* gas-phase reaction Ti(OH)(OMe)3 → Ti(OH)(OMe)2 + OMe: a collision-limit estimate on ωB97M-V//PBE0-D3(BJ) (remark: not checked against measurements; unsure, as CCSD(T) disagrees) log10 of the upper limit to the high-pressure-limit rate constant (s⁻¹) at 200 °C -21.7, log10 of the upper limit to the high-pressure-limit rate constant (s⁻¹) at 300 °C -14.5, log10 of the upper limit to the high-pressure-limit rate constant (s⁻¹) at 400 °C -9.4